DFT results

r2SCAN+rVV10 run on Mn3Pd4Zn (space group I4/mmm), neutral Mn vacancy (next to 4 Mn and 8 Pd), 32-atom cell finished: density of states within about 0.4 eV of the Fermi energy = 0.286 states/eV per atom, spin polarisation near the Fermi level = -1.64 %, net spin magnetization integrated over the cell = 4.642 μB, highest spin moment of any atom = 4.269 μB
r²SCAN run on Mn2NiO8, sheet finished: conduction band minimum below the vacuum level = 7.00 eV
HSE run on LaRhNiSnAs(1 0 0) surface (space group P4/nmm), film 12.8 angstroms in thickness finished: WF = 3.91 eV
SevenNet-l3i5 (machine-learned potential) run on Sc2Te3(0 1 0) surface (space group P21/m), film 4.1 angstroms in thickness finished: E_surf = 0.36 J m-2
GGA-PBEsol run on Fe5Co3Pd2(1 0 1) surface (space group P4/mmm), film 10.8 angstroms in thickness finished: density of states within about 0.2 eV of the Fermi energy = 0.747 states/eV per atom, spin polarisation near the Fermi level = -55.49 %, highest spin moment of any atom = 3.065 μB
HSE run on β′-Mg9Si5, substitutional Zn impurity at the Si site (site 2 of 3), 1 in every 10 substituted finished: density of states within about 0.4 eV of the Fermi energy = 0.191 states/eV per atom
GGA-PBEsol run on Mg5SSe4 (space group Immm) (remark: without LO-TO splitting) finished: top zone-centre optical mode = 311 cm-1
HSE12 run on Ti2Ru4PtAl3(11-20) surface (space group R3m), film 6.4 angstroms in thickness finished: calculated band-gap energy = 0.00 eV